DFT results

## Hg<sub>2</sub>AtBr<sub>3</sub> in Cm, no. 8
r2SCAN+D4 results
remark: doubtful: it includes the strain energy of another functional's geometry
energy of mixing from HgAt2 and HgBr2 in the Cmc21 structure: 2.210 meV/atom